Calculated properties

Al6GaAs5Sb2 (space group #160), under biaxial strain of +0.8% in the (0001) plane by DFT (PBEsol) -> lattice parameter along the a axis 4.147 angstrom, lattice constant c 70.31 angstrom, density ρ 4.043 g/cm^3, average nearest-neighbor distance 2.490 angstrom, shortest Al–neighbor distance in the first coordination shell 2.462 angstrom, first-shell Al bond distance (max.) 2.658 angstrom
Sn3HfS8 (space group #115), under 3 GPa by r2SCAN+D3(BJ) -> lattice parameter along the a axis 4.228 angstrom, lattice constant c 14.26 angstrom, density ρ 5.152 g/cm^3, average nearest-neighbor distance 2.456 angstrom, shortest Hf–neighbor distance in the first coordination shell 2.420 angstrom, first-shell Hf bond distance (max.) 2.420 angstrom